Calculated properties

BaPtIn5 in P4/mmm by DFT (PBEsol) => energy of formation -0.41 eV per atom
Pb2HfOS3 in Immm by DFT (PBEsol) => energy of formation -1.28 eV per atom